Simulation summary

Calculations on monoclinic Sc5GeSe5 (space group No. 12) with r2SCAN yield a surface energy of the most stable facet and termination of 0.54 J m-2 and a work function Φ for the most stable facet and termination of 3.82 eV.

Calculations on BeWN2 (space group P63mc) with r2SCAN yield a formation energy of -0.9 eV atom⁻¹.